Computed values

r2SCAN predicts that Fe3Co3Pd2 (space group P4mm) (at 9 GPa) has a density of states within about 0.2 eV of the Fermi level of 0.447 states/eV per atom, a spin polarisation near the Fermi level of -44.80 % and a largest spin moment on one atom of 3.093 μB.

r2SCAN predicts that Pt7Pb (space group Fm-3m) (lattice parameters set to Pt7Ge values) has a mean distance to the nearest neighbour of 2.786 Å and a mean distance from the Pb site to its 12 nearest neighbours of 2.786 Å.